{"formula": "TlGePS", "sg": "Pmn21", "xc": "r²SCAN+rVV10", "magnetic moment [μB/atom]": 0.00}
{"formula": "CdAl2SiSe6", "sg": "C2", "xc": "r²SCAN+rVV10", "magnetic moment [μB/atom]": 0.00}